Computed values

Q: What does vdW-DF-cx give for RhSCl (P-3m1, no. 164)?
A: The ΔHf is -0.68 eV per atom.

Q: What does r²SCAN give for BaMg4Ag (Pmma)?
A: The volume per atom is 27.8 Å³ per atom.

Task: estimate the r2SCAN+rVV10 result for Zn2CoS3 (I-4m2, no. 119).
Answer: density ρ 4.20 g/cm^3, ΔE vs. competing phases 12 meV per atom and cohesive energy per atom 3.73 eV per atom

Task: estimate the HSE06 result for gallium nitride (P3m1, no. 156).
Answer: calculated energy band gap 1.84 eV
In the lab, GaN (P63mc) shows a band gap of 3.5 eV (bulk).

Q: What does r²SCAN give for Li5Al10Nb3V2N20 (P21, no. 4)?
A: The bulk modulus B is 143 GPa.

Task: estimate the DD-r2SCANH with spin-orbit coupling result for Cs2MgCl4 (Pnma, no. 62).
Answer: calculated energy band gap 8.69 eV

Q: What does r²SCAN give for EuCuIn4 (Cmcm, no. 63)?
A: The magnetization M is 0.00 Bohr magnetons per atom.

Q: What does r2SCAN+rVV10 give for Cs2AgSbTe4 (Fddd, no. 70)?
A: The magnetization M is 0.00 Bohr magnetons per atom.

Q: What does HSE06 give for InGa3S4 (Cmce)?
A: The calculated energy band gap is 2.22 eV.

Q: What does r2SCAN+U give for Cu2NiTiO4 (P2/m, no. 10)?
A: The ΔHf is -1.75 eV per atom.

Q: What does r2SCAN+rVV10 give for CuHg2GaTe4 (I-4)?
A: The magnetization M is 0.00 Bohr magnetons per atom.

Q: What does linear response in r2SCAN give for Zr8ON7 (Fm-3m, no. 225)?
A: The λep is 0.81.

Task: estimate the PBEsol result for TiTa2Nb2N6 (C2/m).
Answer: magnetization M 0.00 Bohr magnetons per atom

Task: estimate the r2SCAN, from the optical spectrum result for ZnSc8Ti9N18 (P4/mmm, no. 123).
Answer: Drude plasma energy ħω_p 4.99 eV

Q: What does r²SCAN give for Na4AuBi (I41/amd)?
A: The volume per atom is 31.7 Å³ per atom.

Task: estimate the Meep, on r2SCAN result for AgIn5 (P4/mmm, no. 123).
Answer: wire-grid PER at 193 nm -0.3 dB and transmission of the wire grid at 193 nm 28 %

Task: estimate the r2SCAN+rVV10 result for TiTaO4 (Cmmm, no. 65).
Answer: maximum atomic magnetic moment μ_max 0.47 μ_B, magnetization 0.15 T, absolute DOS spin polarization at EF 73 % and energy by which FM order is favored over the best competing order 4.3 meV per magnetic atom

Q: What does Boltzmann equation in PET-MAD, on a structure that the potential relaxed and DFT didn't give for Ga3PTe3 (Cc, no. 9) (temperature: 300)?
A: The fractional contribution of the wave-like channel to κph at T = 300 K from the BTE using a machine-learning potential (MLP) is 1.10 %, the fraction of the scattering of heat-carrying phonons arising from four-phonon (4ph) processes at 300 K in a Boltzmann transport calculation with a machine learning interatomic potential (MLIP) is 8.8 %, the mean free path above which phonons carry half of the heat at 300 K (Boltzmann transport, machine-learned potential) is 117.7 nm, the κL along a at 300 K (MLIP, BTE) is 6.17 W m⁻¹ K⁻¹, the BTE-calculated LTC along the b axis at 300 K using a machine-learning force field (MLFF) is 3.95 W m⁻¹ K⁻¹ and the c-axis lattice thermal conductivity at 300 K from the Boltzmann transport equation with a machine-learned potential is 6.23 W m⁻¹ K⁻¹.

Q: What does Boltzmann equation in the hybrid HSE06 give for AgAl3Sb2Te2 (P-4m2, no. 115) (temperature: 300)?
A: The average lattice thermal conductivity at 300 K from the Boltzmann transport equation (HSE06) is 4.19 W m⁻¹ K⁻¹, the smallest principal value of the HSE06 BTE lattice thermal conductivity tensor at 300 K is 1.93 W m⁻¹ K⁻¹, the lattice thermal conductivity anisotropy ratio κ_max/κ_min at 300 K (BTE, HSE06) is 2.75, the avg. phonon linewidth/frequency (300 K, BTE, HSE06) is 1.36 % and the relative weight of the Wigner coherence term in κ_lat at 300 K (BTE with the HSE06 hybrid functional) is 1.50 %.

Q: What does r²SCAN give for Y6MgNi2 (Immm)?
A: The magnetization M is 0.00 Bohr magnetons per atom.

Q: What does HSE06+D3 give for NaHg2GaTe4 (I-42m, no. 121)?
A: The volume per atom is 32.8 Å³ per atom.

Q: What does r2SCAN+rVV10 give for the (0001) facet of NaIrSe2 (P63/mmc, no. 194)?
A: The ionization energy is 2.10 eV.

Q: What does phonons alone in r2SCAN, at 300 K give for Mg3Zr9C2N10 (P-3m1)?
A: The r2SCAN electron mean free path at 300 K is 10.4 nm.

Q: What does r²SCAN give for the (111) facet of yttrium tetraboride (P4/mbm, no. 127)?
A: The work function φ is 3.14 eV.
As measured, YB4 (phase not stated) has a work function of 3.45 eV (1890 K, effective work function, approximate, thermionic emission).